{"formula": "Dy6Fe2In", "sg": "Immm", "xc": "r²SCAN, with independent particles", "extinction coefficient κ of the film at a wavelength of 365 nm": 2.66, "365 nm refractive index (RI) of the film": 1.92}